First-principles data

crystal	space group	case	theory	remark	result	measured
trigonal Rb2KRhCl6	P-3m1, No. 164	-	PET-OMat-S+D3(BJ) (machine-learned potential)	-	shear modulus (Hill average) 6.57 GPa; Young's modulus (Hill average) 16.24 GPa; elastic constant C11 23.09 GPa; elastic constant C12 6.59 GPa; elastic constant C13 2.45 GPa; elastic constant C33 22.99 GPa	-
rhombohedral Pb2Cd2SnSe5	R-3m, No. 166	-	PBEsol	without LO-TO splitting	top optical phonon 154 cm⁻¹	-
purple plague (AuAl2)	Fm-3m	-	LDA	-	density of states within about 0.4 eV of the Fermi level 0.291 states/eV per atom	-
monoclinic Al3BAs4	Cm, No. 8	-	PET-MAD-S 1.6 (machine-learned potential)	-	elastic Debye temperature 437.5 K	-
orthorhombic PbCd3Se2Te2	Amm2, No. 38	(010) facet, film 15.1 angstroms in thickness	SCAN	-	calculated smallest direct gap 1.759 eV	-
Ni4Cu5	I4/mmm	(100) surface, 11.2 Å film	r2SCAN	-	net moment 0.23 μB per atom	-
trigonal Ni4Co8PdPt3	P3m1, No. 156	-	HSE06	-	volume 12.9 Å³ per atom	-
ScInTe2	R-3m	-	HSE06	doubtful: it includes the strain energy of another functional's geometry	energy of formation -0.99 eV per atom	-
LaPtAlSi2	I4mm	-	PBEsol	-	volume 18.7 Å³ per atom	-
Ti2Au2AlIn	Amm2	-	PBEsol	-	shear modulus (Hill average) 54.50 GPa; Young's modulus (Hill average) 144.3 GPa; energy of mixing from TiAuAl and TiAuIn in the P63/mmc structure 22.81 meV/atom; Poisson's ratio (Hill average) 0.325; longitudinal speed of sound in a polycrystal 4.521 km/s; transverse speed of sound in a polycrystal 2.305 km/s	-
monoclinic TiSbTe	C2/m, No. 12	v(Sb)^0, cell size N_atoms = 30	r2SCAN	-	density of states within about 0.4 eV of the Fermi level 0.395 states/eV per atom	-
Li2PdI6	-	K substituting for Li in a sheet, 1 in 8	HSE06	-	calculated widest gap near the Fermi level 1.485 eV; calculated gap between filled and empty levels 1.485 eV	-
orthorhombic SrAg2GeS4	I222, No. 23	-	optB88-vdW	doubtful: it includes the strain energy of another functional's geometry	energy of formation -0.90 eV per atom	-
orthorhombic YNbIr2Sb2	Pmn21, No. 31	(010) facet, film 9.0 angstroms in thickness	rVV10	doubtful: it includes the strain energy of another functional's geometry	surface energy 1.42 J/m²	-
tetragonal ZrSiO4 (zirconium silicate)	I41/amd, No. 141	Cd(Zr), sublattice concentration 1/6	BEEF-vdW	doubtful: the moment doesn't fit the electron count, so bands are partly filled on this k-mesh	net spin moment of the cell 1.797 μB; largest spin moment on one atom 0.139 μB	-
tetragonal TaGeSb	P4/nmm, No. 129	(100) facet, film 11.1 angstroms in thickness	HSE06	-	calculated band gap 0.00 eV	-
tetragonal TaTi4C5	I4/m, No. 87	v(Ti)^0, cell size N_atoms = 30	PBEsol	-	density of states within about 0.4 eV of the Fermi level 0.277 states/eV per atom	-
4H-zinc sulfide	-	Ge(Zn) (site 2 of 2), sublattice concentration 1/16	HSE06	-	substitution energy 2.77 eV	-
cubic SrCaRuH6	F-43m, No. 216	-	rMS-RPBEl	-	calculated band gap 2.72 eV	-
orthorhombic IrPdGe2	Pmn21, No. 31	(100) facet, film 7.3 angstroms in thickness	PBEsol	-	surface energy 1.73 J/m²	-
rock-salt GaN	Fm-3m	Sc substituting for Ga, 1 in 16	r2SCAN+D3(BJ)-ATM	-	calculated widest gap near the Fermi level 1.082 eV; calculated gap between filled and empty levels 1.082 eV	undoped GaN (P63mc): band gap = 3.39 eV (300 K)
tetragonal YTi2Rh2	I4/mmm, No. 139	H(i)^0, 25-atom host supercell, chemical potentials taken from the elemental phases	r2SCAN	-	defect formation energy -0.17 eV	-
Zr4CuAs	P4/mcc	(101) surface, 6.2 Å film	N12	-	density of states within about 0.2 eV of the Fermi level 1.332 states/eV per atom	-
pyrite-type GeN2	Pa-3	P substituting for N, 1 in 16	r2SCAN	-	substitution energy 2.40 eV	-